Computed values

formula; space group; case; theory; VBM depth below vacuum [eV]
ordered Sn₀.₅Ge₀.₅O₂; C2/m; (001) surface, 7.4 Å film; PBEsol; 8.23
Sr2CdO3; Immm; (100) surface, 10.6 Å film; PBEsol; 3.65